Calculated properties

LAK gives MoTiN₂ (P6̄m2) (uniaxial [11̄00] strain of +2.4%) a density of electronic states g(E) within roughly 0.2 eV on either side of the Fermi level of 0.580 states/eV per atom and an avg. Fermi velocity vF of 2.575 10⁵ m/s.